First-principles data

formula & symmetry & method & result & experiment \\
\hline
Hf1 Pd2 Zr3 & P4mm & r2SCAN meta-GGA & mass per unit volume 9.278 g/cm³; mean nearest-neighbor separation 2.888 Å; lattice parameter a 3.317 Å; c 10.82 Å; average of the 12 shortest interatomic distances from the Pd site 3.036 Å & - \\
PoAlGaTe4 & I-4 & r2SCAN meta-GGA & mass per unit volume 5.731 g/cm³; mean nearest-neighbor separation 2.715 Å; lattice parameter a 8.272 Å; c 6.912 Å; average of the 2 shortest interatomic distances from the Te site 2.650 Å & - \\
Ag4 Sc3 Y1 & Im-3m & GGA-PBEsol & mass per unit volume 6.705 g/cm³; mean nearest-neighbor separation 2.976 Å; lattice parameter a 6.872 Å; average distance from Y to its 8 nearest neighbors 2.976 Å; average distance from Sc to its 8 nearest neighbors 2.976 Å & - \\
Ge1 Pd1 S4 & P2/m & r2SCAN+rVV10 & mass per unit volume 4.324 g/cm³; mean nearest-neighbor separation 2.378 Å; lattice parameter a 5.963 Å; unit-cell parameter b 3.447 Å; c 6.058 Å; conventional unit cell angle β 108.6 degrees & - \\
Cd4 Te7 Zn3 & R3m & r2SCAN meta-GGA & mass per unit volume 5.646 g/cm³; mean nearest-neighbor separation 2.724 Å; lattice parameter a 4.494 Å; c 77.65 Å; average of the 4 shortest interatomic distances from the Te site 2.761 Å & - \\
Ge2 In1 Sb1 Se5 & P3m1 & r2SCAN+rVV10 & mass per unit volume 5.713 g/cm³; mean nearest-neighbor separation 2.688 Å; lattice parameter a 3.929 Å; c 16.88 Å; average of the 6 shortest interatomic distances from the In site 2.776 Å & - \\
Ag3AsO4 (trisilver arsenate) & R3c & r2SCAN meta-GGA & mass per unit volume 6.637 g/cm³; mean nearest-neighbor separation 1.910 Å; lattice parameter a 8.670 Å; c 10.66 Å; average of the 4 shortest interatomic distances from the As site 1.702 Å & Ag3AsO4 (P-43n): density = 6.657 g/cm³ (298 K) \\
Cu4 P2 Sr1 & R-3m & r2SCAN meta-GGA & mass per unit volume 6.129 g/cm³; mean nearest-neighbor separation 2.449 Å; lattice parameter a 4.032 Å; c 23.31 Å; average of the 14 shortest interatomic distances from the Sr site 3.240 Å & - \\
SrCaO2 & I41/amd & r2SCAN meta-GGA & mass per unit volume 4.244 g/cm³; mean nearest-neighbor separation 2.420 Å; lattice parameter a 5.011 Å; c 9.952 Å; d_min(Ca–any atom) 2.391 Å & - \\
Au1 O1 Sc1 & P4/nmm & r2SCAN meta-GGA & mass per unit volume 9.319 g/cm³; mean nearest-neighbor separation 2.329 Å; lattice parameter a 3.664 Å; c 6.846 Å; average of the 4 shortest interatomic distances from the Sc site 2.085 Å & - \\
TaV3Ge2C2 & P3m1 & r2SCAN meta-GGA & mass per unit volume 8.435 g/cm³; mean nearest-neighbor separation 2.201 Å; lattice parameter a 3.070 Å; c 12.13 Å; average of the 12 shortest interatomic distances from the Ge site 2.852 Å & - \\
AuOCl & P-1 & r2SCAN+D3(BJ) & mass per unit volume 7.505 g/cm³; mean nearest-neighbor separation 2.095 Å; lattice parameter a 3.934 Å; unit-cell parameter b 4.865 Å; c 5.762 Å; average of the 3 shortest interatomic distances from the O site 2.313 Å & - \\
KLaPo2 & P63/mmc & GGA-PBEsol & mass per unit volume 6.158 g/cm³; mean nearest-neighbor separation 3.358 Å; lattice parameter a 4.720 Å; c 16.66 Å; average of the 6 shortest interatomic distances from the La site 3.281 Å & - \\
Pb4 S1 Se3 & Pm-3m & GGA-PBEsol & mass per unit volume 8.189 g/cm³; mean nearest-neighbor separation 3.030 Å; lattice parameter a 6.060 Å; average distance from Se to its 6 nearest neighbors 3.030 Å; average distance from S to its 6 nearest neighbors 3.030 Å & - \\
In3BiSb4O12 & P1 & r2SCAN meta-GGA & mass per unit volume 5.714 g/cm³; mean nearest-neighbor separation 2.016 Å; unit-cell parameter b 5.734 Å; c 11.32 Å; average distance from Bi to its 5 nearest neighbors 2.285 Å; average distance from In to its 5 nearest neighbors 2.124 Å & - \\
Ge1 In1 La2 & P4/mmm & r2SCAN meta-GGA & mass per unit volume 6.819 g/cm³; mean nearest-neighbor separation 3.226 Å; lattice parameter a 3.980 Å; c 7.153 Å; average of the 8 shortest interatomic distances from the Ge site 3.216 Å & - \\